1. Sr3Ta2VO9 (P-3m1): r2SCAN+U and HSE06 highest polar LO phonon frequency 856 cm^-1
2. orthorhombic magnesium zinc palladium oxide MgZnPdO<sub>4</sub> (Imma): r2SCAN meta-GGA highest polar LO phonon frequency 687 cm^-1
3. Tb3FeGaS7 (P63): r2SCAN and HSE06 highest polar LO phonon frequency 403 cm^-1
4. InNbB2O6 (Pmn21): r2SCAN meta-GGA (remark: has imaginary modes) highest polar LO phonon frequency 1521 cm^-1
5. rhombohedral manganese scandium tin oxide MnSc<sub>2</sub>SnO<sub>6</sub> (R3): r2SCAN+U and HSE06 highest polar LO phonon frequency 707 cm^-1
6. rhombohedral manganese indium oxide MnIn<sub>3</sub>O<sub>6</sub> (R-3): r2SCAN+U and HSE06 highest polar LO phonon frequency 663 cm^-1
7. ZrF4 (P21/c): r2SCAN meta-GGA highest polar LO phonon frequency 665 cm^-1
8. olivine NaYGeO<sub>4</sub>: r2SCAN meta-GGA highest polar LO phonon frequency 854 cm^-1
9. orthorhombic PN<sub>2</sub>H (P2<sub>1</sub>2<sub>1</sub>2<sub>1</sub>): r2SCAN meta-GGA highest polar LO phonon frequency 3444 cm^-1
10. orthorhombic potassium titanium oxide K<sub>2</sub>TiO<sub>3</sub> (Cmcm): r2SCAN meta-GGA highest polar LO phonon frequency 858 cm^-1
11. tetragonal cesium sodium sulfide CsNaS (P4/nmm): r2SCAN and r2SCAN+rVV10 highest polar LO phonon frequency 269 cm^-1
12. monoclinic SiO<sub>2</sub> (P2<sub>1</sub>/c): r2SCAN meta-GGA highest polar LO phonon frequency 1255 cm^-1
13. Ca4BiPO (I4mm): r2SCAN meta-GGA highest polar LO phonon frequency 418 cm^-1
14. hexagonal Sr<sub>3</sub>(BO<sub>3</sub>)As (P6<sub>3</sub>/mmc): r2SCAN meta-GGA highest polar LO phonon frequency 1291 cm^-1
15. monoclinic Sr<sub>2</sub>Ir(OH)<sub>8</sub> (P2<sub>1</sub>/c): r2SCAN and HSE06 highest polar LO phonon frequency 3761 cm^-1
16. Ca2MnSbO6 (P-1): r2SCAN+U and HSE06 highest polar LO phonon frequency 771 cm^-1